DFT results

Q: What does r2SCAN+rVV10 give for a surface Al atom (bonded to 3 O, and to N of the adsorbate; 0.3 Å above the adsorbate-free surface's top heavy atom) beside reacted SiH3(NEt2) (split into C4H12NSi (on Al and O) and H (on Al)) on bare, unpassivated (0001) surface of the α polymorph of Al₂O₃ (θ = 0.73 nm⁻²) (remark: other products may be lower)?
A: The smallest bonded Al–O distance is 1.71 Å, the length of the longest aluminum–oxygen bond is 1.73 Å and the length of the Al-N bond to the adsorbed species is 1.94 Å.